alpha-Al2O3, Cu at an interstitial site complexed with a Mg dopant on an Al site, charge -1, spin 1/2, about C3 symmetry, nucleus: O with 3 Al at 1.79 to 1.88 Å and 1 Cu at 2.14 Å, 2.38 Å from the atom with the most spin, mean of 3 alike
functional: r2SCAN on HSE06 geometries
remark: this charge is never the stable one; in a test radical the isotropic part was over 25% off the all-electron value
a_iso(¹⁷O): -175 MHz
anisotropic ¹⁷O hyperfine coupling constant b (A∥ = a + 2b): -15.1 MHz

monoclinic ZrO2 in P2_1/c, Ge dopant on a Zr site complexed with a C dopant on an O site, charge +1, spin 1/2, on the O site with 4 Zr at a mean 2.21 Å, about C1 symmetry, nucleus: O with 3 Zr at 2.09 to 2.22 Å, 2.83 Å from the atom with the most spin
functional: PBEsol on HSE06 geometries
remark: this charge is never the stable one
a_iso(¹⁷O): -4.82 MHz
anisotropic ¹⁷O hyperfine coupling constant b (A∥ = a + 2b): -1.38 MHz
¹⁷O CQ: 0.80 MHz
site spin magnetisation (Voronoi-cell integration): 0.010 electrons

monoclinic HfO2 in P21/c, Tc on Hf's site, charge -1, spin 1, about C1 symmetry, nucleus: O with 2 Hf at 2.03 to 2.10 Å and 1 Tc at 2.09 Å, 2.09 Å from the atom with the most spin
functional: DD-PBE0 on HSE06 geometries
a_iso(¹⁷O): 2.23 MHz
anisotropic ¹⁷O hyperfine coupling constant b (A∥ = a + 2b): -2.58 MHz
¹⁷O CQ: -2.92 MHz
site spin magnetisation (Voronoi-cell integration): 0.040 electrons

zircon (ZrSiO4), La dopant on a Zr site, charge +1, spin 1, about C1 symmetry, nucleus: O with 1 Si at 1.68 Å, 1 Zr at 2.23 Å and 1 La at 2.60 Å, 5.15 Å from the atom with the most spin
functional: PBEsol on HSE06 geometries
remark: the defect's images may have set the spin's place
a_iso(¹⁷O): -13.4 MHz
anisotropic ¹⁷O hyperfine coupling constant b (A∥ = a + 2b): -24.3 MHz
¹⁷O CQ: -4.26 MHz
site spin magnetisation (Voronoi-cell integration): 0.319 electrons

HfZrO4 in Pc, W on Hf's site, polar orthorhombic phase, Hf and Zr in alternate (001) planes, charge 0, spin 1, about C1 symmetry, nucleus: O with 1 W at 2.08 Å, 2 Zr at 2.14 to 2.26 Å and 1 Hf at 2.26 Å, 2.08 Å from the atom with the most spin
functional: hybrid DFT (HSE06)
a_iso(¹⁷O): 0.95 MHz
anisotropic ¹⁷O hyperfine coupling constant b (A∥ = a + 2b): 2.63 MHz
¹⁷O CQ: -2.64 MHz
quadrupolar asymmetry parameter ηQ: 0.39
site spin magnetisation (Voronoi-cell integration): 0.059 electrons
Np↑ − Np↓ in the atom's PAW sphere: 0.014 electrons

monoclinic Ga2O3, Se dopant on an O site, charge +3, spin 1/2, on the O site with 3 Ga at a mean 1.91 Å, about C1 symmetry, nucleus: O with 1 Se at 1.78 Å and 2 Ga at 1.96 to 2.21 Å, 1.78 Å from the atom with the most spin
functional: r2SCAN on HSE06 geometries
remark: this charge is never the stable one; in a test radical the isotropic part was over 25% off the all-electron value
a_iso(¹⁷O): -15.1 MHz
anisotropic ¹⁷O hyperfine coupling constant b (A∥ = a + 2b): -15.0 MHz